Relaxed structures from a DFT study of interstitial H near the interface of HfO2/SiO2 on Si(001)

They can include metastable forms and reference structures, such as a clean host or a free molecule. Learned potentials proposed many of the starting structures, and made any amorphous part.

A periodic cell (H5Hf33O130Si122, charge -1), relaxed in r2SCAN:
290
Lattice="10.8885 0 0 0 10.8885 0 1.0762 -0.3654 37.9438" pbc="T T T"
O 2.885 2.762 0.191
O 8.348 8.138 0.206
Si 9.482 9.305 0.233
Si 4.084 3.868 0.259
Si 1.63 1.748 0.412
Si 2.038 7.067 0.352
Si 4.144 9.41 0.414
Si 7.242 6.982 0.482
Si 7.554 1.817 0.565
Si 9.223 3.598 0.603
Si 0.273 8.175 1.512
Si 2.865 0.071 1.612
Si 5.713 2.798 1.645
Si 8.52 0.04 1.715
Si 3.071 5.482 1.694
Si 5.671 8.208 1.732
Si 8.346 5.402 1.795
Si 0.137 2.776 1.853
Si 4.309 1.397 2.971
Si 9.822 6.821 2.982
Si 1.558 9.546 2.985
Si 7.066 9.589 3.039
Si 1.601 4.178 3.053
Si 4.371 6.821 3.115
Si 9.816 1.313 3.195
Si 6.96 4.121 3.153
Si 5.659 0.041 4.379
Si 8.377 2.722 4.439
Si 2.959 2.756 4.367
Si 0.248 5.508 4.425
Si 2.939 8.204 4.376
Si 8.435 8.182 4.361
Si 0.288 -0.039 4.488
Si 5.671 5.483 4.526
Si 1.635 1.389 5.782
Si 7.007 1.377 5.78
Si 4.278 4.097 5.797
Si 9.763 4.11 5.767
Si 1.595 6.86 5.777
Si 7.085 6.852 5.797
Si 9.762 9.513 5.792
Si 4.31 9.557 5.757
Si 8.385 0.009 7.113
Si 0.238 2.742 7.127
Si 5.659 2.743 7.136
Si 2.933 5.485 7.132
Si 5.684 8.203 7.133
Si 2.974 0.031 7.156
Si 8.416 5.463 7.158
Si 0.229 8.171 7.16
Si 4.334 1.393 8.523
Si 9.738 1.374 8.476
Si 1.582 4.128 8.491
Si 7.02 4.096 8.496
Si 4.315 6.822 8.492
Si 9.764 6.82 8.536
Si 1.59 9.542 8.498
Si 7.047 9.559 8.504
Si 11.074 -0.011 9.832
Si 2.971 2.794 9.84
Si 5.71 0.036 9.87
Si 8.364 2.717 9.853
Si 5.666 5.455 9.864
Si 11.113 5.452 9.886
Si 2.967 8.19 9.858
Si 8.384 8.186 9.88
Si 1.576 1.391 11.081
Si 9.697 4.093 11.201
Si 1.598 6.83 11.221
Si 7.004 6.825 11.23
Si 4.367 9.549 11.201
Si 7.04 1.369 11.291
Si 4.331 4.114 11.278
Si 9.72 9.546 11.272
Si 2.978 0.094 12.412
Si 11.07 2.663 12.442
Si 2.973 5.522 12.612
Si 8.349 5.466 12.586
Si 5.689 8.192 12.636
Si 11.12 8.178 12.586
Si 8.339 -0.032 12.702
Si 5.688 2.735 12.667
Si 1.536 4.048 13.722
Si 1.676 9.614 13.755
Si 4.287 1.32 13.946
Si 9.79 1.332 13.938
Si 9.741 6.82 13.944
Si 7.018 4.128 14.044
Si 4.258 6.931 14.052
Si 7.007 9.489 14.164
Si 2.626 2.523 15.081
Si 10.944 5.186 15.09
Si 0.559 0.185 15.175
Si 8.729 2.968 15.207
Si 3.279 8.781 15.239
Si 5.845 5.774 15.322
Si 5.1 10.407 15.256
Si 8.243 7.851 15.468
O 1.571 1.39 15.616
O 9.85 4.083 15.687
O 7.06 6.77 15.772
H 0.849 5.811 16.169
O 3.04 3.338 16.421
O 8.172 2.186 16.529
O 11.195 10.247 16.571
H 5.38 -0.049 16.655
O 5.083 5.434 16.721
O 2.483 8.656 16.7
O 8.911 8.111 16.949
Si 1.276 9.366 17.555
O 6.46 3.581 17.853
Si 7.832 2.733 18.021
Si 2.57 3.388 17.973
O 10.018 5.92 17.977
O 1.047 3.984 18.086
Si 5.292 4.668 18.124
Si 9.773 7.508 18.202
O 11.214 8.248 18.233
O 9.201 3.484 18.503
O 2.662 1.904 18.58
O 3.809 4.222 18.639
Si 10.479 4.507 18.659
O 1.956 10.271 18.705
O 7.383 1.54 18.985
O 5.926 5.59 19.289
Si 2.054 0.771 19.55
O 8.971 7.74 19.616
O 11.437 1.286 19.896
O 6.627 10.088 19.971
O 10.697 4.769 20.223
Si 7.496 0.558 20.258
O 9.1 0.279 20.386
Si 6.362 5.208 20.81
O 2.917 0.593 20.892
Si 10.349 1.045 21.045
O 7.802 4.539 21.058
Si 9.164 8 21.216
Hf 5.966 8.826 21.323
O 5.258 4.176 21.433
O 6.361 6.682 21.504
O 10.348 8.956 21.539
O 3.224 5.77 21.644
O 7.066 1.201 21.663
Hf 9.682 4.475 21.838
O 4.113 8.242 21.829
O 9.987 2.431 21.877
O 7.836 8.597 22.045
O 9.28 6.593 22.07
O 1.518 7.706 22.122
O 2.838 3.155 22.174
Si 3.865 4.388 22.196
O 10.966 0.278 22.33
Si 2.984 7.202 22.346
O 5.358 10.295 22.583
Hf 3.128 1.046 22.821
O 11.255 4.823 23.131
Hf 11.541 9.236 23.104
Hf 7.548 6.658 23.341
O 2.54 9.957 23.267
Hf 6.554 0.86 23.562
O 4.891 1.981 23.598
O 1.534 1.821 23.695
O 3.805 4.638 23.844
O 6.438 5.031 23.821
O 8.823 4.873 23.937
Hf 10.388 1.541 23.957
O 8.37 2.006 24
O 3.314 7.236 24.018
O 5.845 7.638 24.033
Hf 4.397 9.215 24.13
Hf 1.816 3.836 24.159
O 11.412 7.826 24.626
Hf 10.386 6.029 24.74
O 10.583 10.6 24.72
O 8.688 7.461 24.795
O 6.17 10.167 24.91
O 3.666 0.35 25.012
Hf 7.459 3.623 25.028
Hf 5.008 5.94 24.998
O 10.958 3.083 25.237
O 1.347 5.487 25.444
O 6.562 1.685 25.559
Hf 4.519 2.194 25.748
O 2.686 2.99 25.847
O 5.539 4.019 25.922
Hf 2.11 7.335 25.977
O 3.675 8.785 26.014
O 6.656 6.267 26.339
O 3.712 6.055 26.498
O 8.538 9.788 26.528
O 9.747 5.986 26.606
Hf 6.737 -0.23 26.799
O 1.407 0.777 26.811
Hf 8.248 7.602 26.798
O 1.23 9.129 26.829
Hf 10.459 10.419 26.78
O 7.949 3.76 26.917
Hf 2.968 10.475 26.897
O 9.872 1.455 27.017
Hf 0.893 2.714 27.133
O 4.675 0.824 27.312
O 6.458 8.806 27.574
Hf 6.467 4.903 27.927
O 1.874 6.927 28.016
O 9.924 7.957 27.986
O 7.221 1.148 28.218
O 2.243 3.814 28.213
O 10.358 3.911 28.177
Hf 8.844 2.492 28.396
O 4.893 3.64 28.466
Hf 3.309 5.541 28.504
O 7.987 6.178 28.566
Hf 9.919 5.846 28.746
O 2.75 9.697 28.83
O 5.176 6.39 28.873
O 10.598 10.327 28.861
Hf 11.685 8.516 28.955
O 0.894 1.874 29.285
Hf 5.583 1.88 29.312
O 7.301 3.492 29.43
Hf 5.76 8.338 29.427
O 5.384 10.476 29.672
O 3.661 1.466 29.81
Hf 2.349 3.027 30.076
O 10.997 6.963 30.084
O 9.254 1.835 30.273
O 2.554 5.267 30.288
O 7.394 8.241 30.386
Hf 3.554 10.356 30.508
Hf 10.899 0.49 30.564
O 9.612 4.572 30.739
O 4.379 8.468 30.894
O 0.964 9.325 30.861
O 5.929 2.379 31.308
Hf 7.923 3.204 31.437
O 3.918 3.68 31.355
O 1.892 0.813 31.572
O 1.159 3.558 31.693
Si 10.676 4.418 31.942
Si 7.756 8.398 31.955
O 7.108 4.921 32.085
Hf 11.217 7.797 32.115
O 9.211 7.816 32.203
O 9.939 0.053 32.27
O 2.43 7.179 32.298
O 7.517 9.941 32.366
Si 4.684 2.772 32.476
Hf 2.662 5.061 32.458
O 11.306 5.757 32.55
O 4.138 1.249 32.75
O 7.931 1.706 32.717
O 3.242 9.876 32.709
O 6.544 7.578 32.759
Si 8.489 0.224 32.954
Si 2.706 0.503 32.962
O 4.759 5.942 32.984
Hf 4.037 7.96 32.973
O 9.86 3.564 33.094
Si 6.413 5.935 33.101
H 3.242 3.379 33.338
O 5.503 3.319 33.817
O 11.221 8.686 33.912
O 1.929 0.794 34.317
O 2.365 5.316 34.416
O 7.226 5.825 34.518
O 8.388 0.042 34.586
Si 10.078 3.452 34.743
O 3.427 7.691 34.855
O 11.603 2.926 35.123
O 8.909 2.506 35.31
Si 5.202 2.782 35.338
O 9.694 4.927 35.288
O 9.273 7.48 35.254
Si 2.033 1.962 35.445
O 3.603 2.436 35.425
Si 2.432 6.527 35.444
Si 10.76 8.178 35.358
O 6.308 1.578 35.49
Si 8.528 6.058 35.468
Si 7.914 1.244 35.555
O 11.842 7.08 35.847
O 5.509 3.783 36.608
O 10.763 9.295 36.586
O 1.897 1.269 36.919
O 2.9 5.917 36.895
O 7.91 5.99 36.977
O 8.201 0.785 37.077
H 10.8 3.669 37.23
H 5.872 9.622 37.153
O 4.135 7.912 37.891

A periodic cell (H5Hf33O130Si122, charge -1), relaxed in r2SCAN:
290
Lattice="10.8885 0 0 0 10.8885 0 1.0762 -0.3654 37.9438" pbc="T T T"
O 8.324 8.088 0.217
O 2.861 2.696 0.322
Si 9.473 9.238 0.283
Si 1.586 1.712 0.409
Si 2.013 6.974 0.382
Si 4.09 9.344 0.436
Si 4.061 3.787 0.486
Si 7.198 6.94 0.465
Si 7.488 1.77 0.572
Si 9.162 3.539 0.616
Si 2.803 0.007 1.621
Si 0.245 8.088 1.551
Si 8.467 -0.015 1.716
Si 5.626 8.145 1.744
Si 5.69 2.694 1.776
Si 8.281 5.346 1.795
Si 3.002 5.42 1.806
Si 0.075 2.713 1.858
Si 4.25 1.297 3.028
Si 9.765 6.748 3.003
Si 1.52 9.482 3.012
Si 1.52 4.108 3.106
Si 7.021 9.529 3.052
Si 9.761 1.257 3.208
Si 6.937 4.067 3.208
Si 4.329 6.782 3.162
Si 5.614 -0.04 4.42
Si 2.907 2.691 4.399
Si 8.391 8.125 4.378
Si 2.904 8.162 4.418
Si 8.352 2.671 4.48
Si 0.18 5.443 4.467
Si 0.24 10.794 4.5
Si 5.633 5.434 4.559
Si 1.588 1.328 5.809
Si 6.967 1.32 5.799
Si 4.235 4.04 5.816
Si 9.721 4.052 5.82
Si 1.551 6.803 5.795
Si 7.047 6.801 5.826
Si 4.273 9.496 5.808
Si 9.72 9.458 5.807
Si 8.35 -0.043 7.13
Si 2.936 -0.018 7.186
Si 0.207 2.687 7.162
Si 5.622 2.691 7.154
Si 2.895 5.432 7.151
Si 8.375 5.414 7.192
Si 5.652 8.146 7.17
Si 11.081 8.121 7.177
Si 4.301 1.347 8.545
Si 9.703 1.321 8.498
Si 6.98 4.044 8.519
Si 1.553 4.078 8.516
Si 4.279 6.765 8.516
Si 1.554 9.489 8.519
Si 7.017 9.511 8.527
Si 9.732 6.773 8.558
Si 11.044 -0.058 9.851
Si 5.682 -0.008 9.888
Si 8.333 2.671 9.87
Si 2.946 2.751 9.862
Si 5.633 5.406 9.887
Si 11.087 5.409 9.905
Si 2.938 8.143 9.875
Si 8.358 8.143 9.9
Si 1.551 1.345 11.093
Si 9.67 4.049 11.213
Si 1.573 6.787 11.239
Si 6.977 6.782 11.242
Si 4.34 9.503 11.214
Si 7.015 1.326 11.309
Si 4.306 4.069 11.301
Si 9.695 9.503 11.291
Si 2.957 0.053 12.424
Si 11.049 2.623 12.449
Si 8.328 5.428 12.594
Si 2.954 5.484 12.627
Si 11.101 8.142 12.602
Si 5.668 8.153 12.648
Si 8.319 -0.07 12.718
Si 5.668 2.695 12.684
Si 1.516 4.009 13.727
Si 1.659 9.577 13.771
Si 9.776 1.295 13.947
Si 4.269 1.279 13.956
Si 9.722 6.783 13.951
Si 7.003 4.091 14.052
Si 4.242 6.892 14.064
Si 6.989 9.452 14.174
Si 2.613 2.49 15.084
Si 10.93 5.154 15.092
Si 0.549 0.158 15.187
Si 8.721 2.94 15.206
Si 3.27 8.744 15.245
Si 5.838 5.742 15.326
Si 5.085 10.369 15.267
Si 8.229 7.819 15.472
O 1.558 1.365 15.636
O 9.838 4.054 15.699
O 7.051 6.736 15.789
H 0.838 5.784 16.168
O 3.046 3.32 16.413
O 8.17 2.161 16.532
O 11.188 10.22 16.586
H 5.361 -0.088 16.668
O 5.081 5.396 16.727
O 2.482 8.624 16.712
O 8.906 8.089 16.952
Si 1.276 9.337 17.558
O 6.467 3.552 17.88
Si 7.844 2.709 18.02
Si 2.579 3.369 17.962
O 10.008 5.897 17.98
O 1.054 3.964 18.079
Si 5.299 4.642 18.131
Si 9.774 7.489 18.197
O 11.218 8.217 18.239
O 9.213 3.457 18.512
O 2.669 1.879 18.558
O 3.815 4.194 18.647
Si 10.488 4.487 18.649
O 1.954 10.244 18.711
O 7.411 1.501 18.974
O 5.938 5.576 19.287
Si 2.06 0.753 19.53
O 8.987 7.74 19.619
O 11.449 1.282 19.886
O 6.656 10.067 19.985
O 10.722 4.758 20.213
Si 7.52 0.542 20.256
O 9.121 0.271 20.419
Si 6.39 5.202 20.802
O 2.93 0.585 20.872
Si 10.378 1.047 21.05
O 7.832 4.536 21.058
Si 9.195 8.007 21.212
Hf 5.986 8.809 21.332
O 5.283 4.171 21.425
O 6.396 6.679 21.489
O 7.074 1.211 21.645
O 3.244 5.768 21.643
O 10.375 8.965 21.552
Hf 9.715 4.479 21.827
O 4.123 8.239 21.803
O 10.028 2.435 21.884
O 9.32 6.596 22.06
O 1.533 7.696 22.145
O 7.865 8.593 22.05
O 2.853 3.151 22.151
Si 3.884 4.38 22.175
O 11.02 0.289 22.331
Si 3.006 7.202 22.343
O 5.36 10.301 22.575
Hf 3.152 1.042 22.786
O 11.296 4.834 23.127
Hf 0.683 9.243 23.114
Hf 7.593 6.672 23.326
O 2.574 9.959 23.269
Hf 6.576 0.858 23.534
O 4.904 1.98 23.565
O 1.586 1.822 23.712
O 3.835 4.623 23.829
O 6.473 5.043 23.776
O 8.864 4.887 23.93
Hf 10.433 1.547 23.961
O 8.41 1.991 23.982
O 3.355 7.24 24.018
O 5.876 7.657 23.988
Hf 4.42 9.227 24.135
Hf 1.843 3.841 24.155
Hf 10.437 6.049 24.726
O 11.469 7.846 24.655
O 10.643 10.606 24.719
O 8.749 7.48 24.768
Hf 5.041 5.95 24.947
O 6.224 10.158 24.882
O 3.714 0.344 25.027
Hf 7.495 3.626 24.972
O 11.003 3.098 25.234
O 1.392 5.498 25.447
O 6.581 1.691 25.52
Hf 4.541 2.217 25.69
O 2.719 3.023 25.873
O 5.589 4.034 25.872
Hf 2.161 7.332 26.009
O 3.722 8.793 26.034
O 6.709 6.303 26.27
O 3.773 6.047 26.478
O 8.608 9.791 26.498
O 9.804 6.021 26.595
Hf 6.817 -0.24 26.749
O 1.464 0.793 26.823
O 8.007 3.793 26.847
Hf 8.311 7.613 26.77
Hf 10.527 10.438 26.783
O 1.29 9.138 26.866
Hf 3.015 10.484 26.926
O 9.928 1.475 26.984
Hf 0.94 2.732 27.144
O 4.707 0.889 27.3
O 6.523 8.819 27.548
Hf 6.52 4.95 27.846
O 9.979 7.969 28.007
O 7.281 1.162 28.139
O 1.965 6.928 28.06
O 10.389 3.944 28.17
Hf 8.885 2.522 28.34
O 2.236 3.819 28.286
O 4.907 3.702 28.369
Hf 3.395 5.484 28.474
O 8.021 6.219 28.513
Hf 9.953 5.876 28.748
O 5.239 6.414 28.823
O 10.612 10.357 28.847
O 2.764 9.768 28.891
Hf 0.832 8.535 28.982
Hf 5.593 1.908 29.111
O 0.895 1.889 29.3
O 7.317 3.531 29.323
Hf 5.798 8.342 29.391
O 5.44 10.504 29.595
O 3.71 1.527 29.784
O 11.074 6.943 30.093
O 9.262 1.905 30.224
Hf 2.338 2.975 30.163
O 2.944 5.111 30.351
O 7.402 8.235 30.388
Hf 3.676 10.422 30.529
Hf 10.868 0.51 30.577
O 9.54 4.686 30.721
O 4.45 8.53 30.894
O 11.725 9.373 30.878
O 5.86 2.482 31.076
Hf 7.898 3.286 31.342
O 1.885 0.873 31.558
O 1.061 3.724 31.607
Si 10.585 4.531 31.942
O 3.486 3.315 32.007
O 7.06 4.98 31.992
Si 7.712 8.432 31.967
O 2.411 7.207 32.219
O 9.175 7.866 32.229
Hf 11.167 7.883 32.159
O 9.863 0.14 32.281
O 7.463 9.979 32.34
Si 4.841 2.505 32.366
Hf 2.563 5.173 32.438
O 4.264 0.967 32.533
O 7.817 1.758 32.552
O 11.247 5.84 32.599
O 3.086 9.803 32.691
O 6.488 7.613 32.761
Si 8.386 0.308 32.932
Si 2.721 0.475 32.925
O 4.721 5.956 32.875
Hf 4.045 7.966 32.949
O 9.809 3.627 33.069
Si 6.378 5.943 33.065
O 5.533 3.124 33.618
O 11.23 8.752 33.943
O 2.095 0.942 34.289
O 2.421 5.248 34.382
O 7.299 5.853 34.415
O 8.18 0.198 34.547
Si 10.111 3.501 34.723
O 3.457 7.617 34.82
O 11.651 3.014 35.047
H 5.125 4.773 35.037
O 9.296 7.509 35.246
O 9.013 2.511 35.305
Si 5.224 3.327 35.338
O 9.724 4.97 35.274
Si 2.13 2.128 35.427
O 3.602 2.77 35.365
Si 8.544 6.086 35.438
Si 2.473 6.459 35.443
Si 10.793 8.17 35.377
O 6.348 2.025 35.548
Si 7.83 1.422 35.568
O 11.87 7.026 35.752
O 10.823 9.23 36.642
O 1.956 1.354 36.859
O 2.872 5.851 36.903
O 7.891 6.009 36.926
O 5.546 3.84 36.956
O 8.126 0.83 37.052
H 10.744 3.595 37.238
H 5.811 9.556 37.171
O 4.096 7.829 37.913

A periodic cell (H5Hf33O130Si122, charge +1), relaxed in r2SCAN:
290
Lattice="10.8885 0 0 0 10.8885 0 1.0762 -0.3654 37.9438" pbc="T T T"
O 2.855 2.737 0.112
O 8.324 8.107 0.16
Si 4.039 3.856 0.286
Si 9.451 9.279 0.258
Si 1.606 1.732 0.431
Si 2.003 7.062 0.42
Si 4.105 9.389 0.414
Si 7.203 6.974 0.49
Si 7.511 1.794 0.574
Si 9.18 3.574 0.605
Si 2.837 0.052 1.618
Si 0.234 8.165 1.551
Si 8.483 0.02 1.721
Si 5.676 2.782 1.651
Si 3.037 5.46 1.727
Si 5.638 8.199 1.736
Si 8.312 5.389 1.789
Si 0.106 2.768 1.85
Si 4.276 1.383 2.98
Si 9.782 6.799 2.998
Si 1.533 9.54 3.004
Si 7.033 9.574 3.05
Si 1.562 4.16 3.074
Si 4.351 6.81 3.129
Si 9.789 1.298 3.193
Si 6.931 4.108 3.154
Si 5.632 0.032 4.387
Si 2.931 2.742 4.379
Si 8.353 2.711 4.437
Si 0.216 5.497 4.44
Si 2.917 8.194 4.386
Si 8.404 8.17 4.372
Si 0.261 -0.044 4.498
Si 5.651 5.471 4.534
Si 1.611 1.378 5.793
Si 6.986 1.369 5.782
Si 4.255 4.087 5.802
Si 9.736 4.096 5.774
Si 7.061 6.84 5.808
Si 1.572 6.851 5.782
Si 4.288 9.547 5.765
Si 9.737 9.503 5.796
Si 8.366 0.002 7.115
Si 0.217 2.735 7.134
Si 5.641 2.735 7.138
Si 2.914 5.477 7.135
Si 5.665 8.196 7.14
Si 2.955 0.022 7.163
Si 8.397 5.454 7.165
Si 0.209 8.164 7.164
Si 4.319 1.385 8.525
Si 9.72 1.366 8.478
Si 1.566 4.121 8.494
Si 7.002 4.088 8.5
Si 4.297 6.814 8.495
Si 9.748 6.813 8.539
Si 1.573 9.533 8.502
Si 7.031 9.552 8.506
Si 11.06 -0.016 9.832
Si 2.96 2.79 9.838
Si 5.698 0.031 9.871
Si 8.35 2.712 9.854
Si 11.102 5.449 9.887
Si 5.652 5.451 9.864
Si 2.954 8.185 9.859
Si 8.372 8.183 9.88
Si 1.567 1.385 11.076
Si 9.687 4.09 11.198
Si 1.588 6.827 11.222
Si 6.993 6.822 11.226
Si 4.357 9.542 11.2
Si 7.031 1.364 11.291
Si 4.321 4.11 11.276
Si 9.71 9.542 11.272
Si 2.971 0.091 12.407
Si 11.065 2.661 12.434
Si 2.969 5.52 12.608
Si 8.345 5.468 12.579
Si 5.684 8.189 12.635
Si 11.114 8.18 12.585
Si 8.333 -0.033 12.702
Si 5.682 2.734 12.662
Si 1.532 4.045 13.713
Si 1.673 9.614 13.754
Si 4.285 1.316 13.938
Si 9.792 1.331 13.931
Si 9.737 6.821 13.94
Si 7.018 4.127 14.032
Si 4.257 6.924 14.05
Si 7.004 9.489 14.162
Si 2.627 2.522 15.067
Si 10.944 5.188 15.079
Si 0.563 0.192 15.172
Si 8.736 2.976 15.189
Si 3.282 8.776 15.228
Si 5.854 5.772 15.311
Si 5.096 10.405 15.251
Si 8.241 7.853 15.464
O 1.573 1.398 15.625
O 9.852 4.089 15.692
O 7.062 6.77 15.777
H 0.85 5.814 16.159
O 3.062 3.348 16.401
O 8.18 2.196 16.517
O 11.2 10.252 16.573
H 5.37 -0.05 16.652
O 5.108 5.416 16.719
O 2.49 8.649 16.695
O 8.91 8.112 16.955
Si 1.285 9.362 17.538
Si 2.593 3.394 17.946
O 6.473 3.56 17.899
Si 7.858 2.729 18.007
O 10.027 5.922 17.983
O 1.067 3.982 18.075
Si 5.308 4.658 18.119
Si 9.786 7.513 18.189
O 11.224 8.252 18.238
O 9.22 3.482 18.514
O 2.688 1.906 18.552
O 3.823 4.222 18.641
Si 10.5 4.504 18.632
O 1.966 10.262 18.701
O 7.45 1.515 18.969
O 5.941 5.586 19.292
Si 2.072 0.774 19.505
O 9.004 7.742 19.629
O 0.573 1.303 19.875
O 6.676 10.081 19.978
Si 7.54 0.557 20.247
O 10.728 4.762 20.208
O 9.135 0.267 20.438
Si 6.379 5.195 20.799
O 2.935 0.603 20.861
Si 10.4 1.048 21.037
O 7.827 4.551 21.091
Si 9.197 7.999 21.218
Hf 6.001 8.805 21.291
O 5.282 4.158 21.435
O 6.367 6.665 21.512
O 7.083 1.221 21.643
O 10.355 8.973 21.591
O 3.252 5.77 21.659
Hf 9.721 4.479 21.806
O 10.034 2.428 21.893
O 4.15 8.246 21.901
O 7.85 8.568 22.047
O 9.332 6.593 22.084
O 1.548 7.712 22.144
O 2.838 3.159 22.164
Si 3.885 4.375 22.182
O 11.067 0.301 22.319
Si 3.01 7.196 22.365
O 5.404 10.279 22.566
Hf 3.137 1.048 22.765
O 11.288 4.826 23.141
Hf 0.693 9.251 23.11
Hf 7.579 6.636 23.314
O 2.588 9.973 23.285
Hf 6.576 0.858 23.519
O 4.894 1.96 23.572
O 1.592 1.83 23.74
O 3.84 4.606 23.845
O 6.467 5.008 23.822
Hf 10.434 1.557 23.93
O 8.407 1.992 24.005
O 8.856 4.871 23.95
O 3.337 7.212 24.044
O 5.878 7.614 24.044
Hf 4.441 9.197 24.107
Hf 1.844 3.844 24.161
Hf 10.422 6.043 24.718
O 11.453 7.844 24.651
O 10.631 10.622 24.72
O 8.719 7.457 24.781
O 6.217 10.152 24.884
Hf 7.506 3.613 25.006
Hf 5.041 5.93 24.971
O 3.713 0.347 25.065
O 10.99 3.086 25.25
O 6.574 1.678 25.54
O 1.37 5.494 25.462
Hf 4.535 2.208 25.701
O 2.711 3.031 25.902
O 5.586 4.02 25.942
Hf 2.143 7.338 25.984
O 3.71 8.78 26.02
O 6.69 6.283 26.332
O 3.748 6.029 26.491
O 8.608 9.774 26.514
O 9.78 6.001 26.601
Hf 6.829 -0.234 26.735
Hf 8.295 7.589 26.768
Hf 10.525 10.436 26.767
O 1.455 0.789 26.852
O 7.99 3.761 26.908
O 1.274 9.132 26.86
Hf 3.024 10.486 26.889
O 9.924 1.465 27.032
Hf 0.927 2.728 27.129
O 4.682 0.915 27.355
O 6.494 8.834 27.553
Hf 6.506 4.92 27.886
O 9.968 7.94 28.022
O 1.931 6.907 28.053
O 7.259 1.135 28.189
O 10.383 3.918 28.207
O 2.221 3.805 28.326
Hf 8.869 2.502 28.368
Hf 3.376 5.482 28.43
O 4.887 3.688 28.474
O 8.017 6.168 28.553
Hf 9.95 5.864 28.737
O 5.201 6.405 28.837
O 2.769 9.713 28.86
O 10.613 10.334 28.864
Hf 0.828 8.515 28.963
Hf 5.59 1.881 29.189
O 0.919 1.864 29.355
O 7.288 3.468 29.404
Hf 5.752 8.342 29.368
O 5.389 10.485 29.661
O 3.719 1.503 29.899
O 11.063 6.943 30.119
Hf 2.348 2.954 30.173
O 9.271 1.886 30.27
O 2.89 5.177 30.36
O 7.353 8.204 30.372
Hf 3.583 10.368 30.51
Hf 10.878 0.484 30.572
O 9.533 4.668 30.768
O 4.398 8.476 30.9
O 0.919 9.364 30.882
O 5.851 2.482 31.239
Hf 7.923 3.242 31.382
O 1.928 0.864 31.606
O 1.084 3.721 31.635
Si 7.679 8.399 31.94
O 3.521 3.42 32.048
Si 10.594 4.513 31.964
O 7.034 4.919 32.069
Hf 11.13 7.886 32.128
O 9.139 7.83 32.206
O 9.854 0.056 32.252
Hf 2.56 5.249 32.309
O 2.398 7.255 32.277
O 7.426 9.943 32.33
Si 4.832 2.612 32.509
O 7.823 1.713 32.633
O 11.276 5.824 32.625
O 3.21 9.856 32.716
O 6.454 7.577 32.752
Si 8.393 0.237 32.919
O 4.231 1.15 32.904
Hf 4.083 7.997 32.933
Si 2.727 0.493 32.992
O 4.673 5.936 32.953
O 9.812 3.59 33.083
Si 6.342 5.919 33.094
O 5.436 3.334 33.844
O 11.161 8.738 33.921
O 1.89 0.795 34.31
O 8.268 0.056 34.543
O 2.38 5.212 34.502
O 7.162 5.83 34.501
Si 10.005 3.458 34.739
O 3.419 7.618 34.807
H 1.781 4.525 34.857
O 11.61 3.012 35.071
O 9.224 7.476 35.224
O 8.875 2.468 35.27
O 3.495 2.551 35.32
O 9.627 4.928 35.276
Si 5.136 2.807 35.377
Si 10.701 8.182 35.356
O 6.236 1.596 35.503
Si 1.984 1.937 35.462
Si 8.458 6.068 35.474
Si 2.426 6.574 35.518
Si 7.842 1.232 35.566
O 11.79 7.026 35.726
O 5.438 3.817 36.617
O 10.769 9.254 36.596
O 1.867 1.251 36.911
O 2.828 5.92 36.932
O 7.845 5.996 36.97
O 8.16 0.771 37.065
H 5.817 9.588 37.135
H 10.726 3.619 37.208
O 4.092 7.887 37.877
